Calculated properties

Within ωB97M-V//ωB97X-D3(BJ), gaseous benzotriazole is found to have a C 2p character of the orbital vacated on vertical ionization of 75 %, a N 2p character of the orbital vacated on vertical ionization of 24 % and a √⟨r²⟩ of the orbital emptied upon vertical ionization of 2.0 Å.

a single PtSe2 sheet on a polar monolayer Ga2S3 substrate of the α-In2Se3 structure type (1×1 PtSe2 on the tetrahedral side of a 1×1 polar layer strained to match, P toward PtSe2) was studied in rev-vdW-DF2 (remark: not checked against measurements), where its valence band edge Ev of PtSe2 referenced to the vacuum level beneath the polar layer equals -6.973 eV, its energy of the PtSe2 conduction band minimum minus that of the polar layer equals -0.127 eV and its energy of the PtSe2 conduction band bottom minus the vacuum energy under the polar layer equals -5.676 eV.